a-HfO₂ (6.7 OH/nm²), Hf atom (in C4H12HfN2; bonded to 2 N, and to 4 O of the surface) of the adsorbed product of the step O-H* + O-Hf(NMe2)3* → (O)2Hf(NMe2)2* + HNMe2 (earlier: Hf(NMe2)4 binds at O-H and loses NMe2 as HNMe2), coverage 0.84 per nm² | PBEsol ΔSCF on r²SCAN+rVV10 geometries (remark: not checked against measurements; one small patch, and a learned potential made the glass; the product may have lower forms; less sure for a transition metal in a compound) | change in hafnium 4f7/2 binding energy from Hf bound to 4 N in tetrakis(dimethylamino)hafnium gas: 0.00 eV
amorphous In-Ga-Zn oxide (In:Ga:Zn = 1:4:1), O atom (bonded to 1 In and 2 Ga; 1.96 Å from the defect) at interstitial H (charge +1; as a hydroxyl; nearest metals Ga at 2.4 Å, Zn at 2.5 Å, Ga at 3.1 Å, Ga at 3.2 Å and Ga at 3.3 Å) | LAK on r²SCAN geometries (remark: such values missed their lab check; a learned potential made the glass; includes a lasting rearrangement of the glass) | oxygen-17 quadrupolar coupling C_Q: -3.48 MHz
substitutional B at the Si site near the interface between SiO₂ and the polar faces of 4H-SiC, 1.5 Å into the 4H-SiC from interface 2, the C face, (000-1), of 4H-SiC against SiO2, at a site bonded to 4 C | TASK (remark: one site in one model; shallow levels aren't counted) | stable charge state q at EF = EV (4H-SiC): 1 e | lowest-formation-energy charge state at the 4H-SiC conduction band minimum: -1 e
interstitial H near the interface of HfO2 on GaAs(110), 5.4 Å into the amorphous HfO2 from interface 1, the upper (110) face of GaAs against HfO2, bonded to 1 O at charge +1, bonded to 2 Hf at charge -1 | HISS (remark: one site in one model; one charge is only metastable; the H stays a proton, with its electrons on the stack's own atoms; the same calculation in HSE06 missed its lab check) | thermodynamic charge-state transition energy (+1/0) from the valence band top of GaAs: 1.76 eV | thermodynamic charge-state transition energy (0/-1) from the valence band top of GaAs: -1.25 eV
CH₃Br(ads) → CH₃(ads) + Br(ads) on C54-TiSi₂(131) (Si/Ti termination, a < b < c) | harmonic transition-state theory on optB88-vdW//rev-vdW-DF2 (remark: the same calculation in rev-vdW-DF2 missed its lab check on barriers) | log10(kf/s⁻¹) at 200 °C: 8.3 | log10(kf/s⁻¹) at 300 °C: 9.1 | log10(kf/s⁻¹) at 400 °C: 9.6 | log10 of the site-normalized backward rate constant in s⁻¹ at unit coverages, 300 °C: -6.1 | log10 of the reaction probability per incident gas molecule at 300 °C: 0.0
hydroxyl-terminated alpha-Al₂O₃(11̄02) with 4.1 terminal and 4.1 bridging OH groups per square nanometer, Si atom (in C3H9Si; bonded to 3 C, and to O of the surface) of reacted SiMe3Cl (split into C3H9Si (on O) and Cl (on Al)), coverage 0.82 per nm² | HSE06 ΔSCF on r²SCAN+rVV10 geometries (remark: not checked against measurements; other products may be lower) | core-level shift (CLS) of Si 2p3/2 relative to the Si atom with 3 C and one Cl as nearest neighbors in the free Me3SiCl molecule: -0.60 eV
In-Zn-O in the amorphous phase (In:Zn at. ratio 1:5), Zn atom (bonded to 4 O; 3.58 Å from the defect) at an O vacancy (charge +2; the missing O was bonded to 4 Zn; nearest metals Zn at 1.9 Å, Zn at 2.0 Å, Zn at 2.1 Å, Zn at 2.9 Å and Zn at 3.3 Å) | r²SCAN (remark: such values missed their lab check; a learned potential made the glass) | C_Q (e²qQ/h) of ⁶⁷Zn: -18.7 MHz | EFG asymmetry parameter η: 0.67
Ga-Zn-O in the amorphous phase (Ga:Zn at. ratio 1:5), O atom (bonded to 1 Ga and 2 Zn at 1.82 to 1.97 Å) (the higher in coupling of 2 such), defect-free, quenched sample 4 | LAK on r²SCAN geometries (remark: such values missed their lab check; a learned potential made the glass) | oxygen-17 quadrupolar coupling C_Q: 5.18 MHz
wurtzite GaN [P63mc], Sc on Ga's site next to a vacancy of Ga, in its lowest form at each charge | HSE (remark: not checked against measurements) | minimum principal component of the elastic dipole tensor, charge state -1, Fermi level at the valence band maximum (positive for expansion): 6.7 eV | median eigenvalue of Pij for q = -1 and EF = Ev (positive = lattice expansion): 11.7 eV | largest principal elastic dipole component, q = -1, Fermi level referenced to and set at the VBM (positive sign for lattice dilation): 12.9 eV
amorphous Si₃N₄ slab bearing 4.3 NH₂ and 4.3 NH per square nanometer of surface, etch step (*N)2(*NH)Si(NH2) + HF(g) → (*N)(*NH)SiF(NH2) + *NH (HF breaking the Si-N back bond (to *N)), at the Si that starts bonded to N at 1.71, N at 1.71, N at 1.81 and N at 1.85 Å, whose 1.85 Å bond breaks, 1.16 nm² cell | RPBE//r²SCAN+rVV10 (remark: r2SCAN+rVV10 missed its lab check on barriers; a higher saddle may lie on the way; its edge-sharing tetrahedra may be unusually reactive; one patch of a glass that a learned potential made; one site of one small amorphous model; the surface is metastable, as it has a lower form) | ΔE‡ relative to the adsorbed reactants: 1.60 eV | ΔETS vs. isolated reactants: 1.05 eV | back-reaction barrier: 2.80 eV | overall barrier height (largest energy of any state relative to any preceding state): 1.60 eV
ordered Mg₀.₅Zn₀.₅Se [#115], Cr-for-Mg substitution, an ordered alloy | DD-RSH-CAM (remark: this method missed its lab check) | highest thermodynamically stable charge state: 1 e | lower limit of the stable charge states: -1 e
H diffusion along the coincidence interface of Ru(0001) with β-Si3N4(0001), matched at 25:3 surface cells, rotated by 30°, Si3N4 strained by 2.6% and 2.6% | GGA-PBEsol (remark: the same calculation in r2SCAN missed its lab check; an idealized interface) | ΔE_sub of H relative to the most stable H state there: 1.37 eV | energy penalty for interstitial occupancy by H relative to its most stable state there: 0.00 eV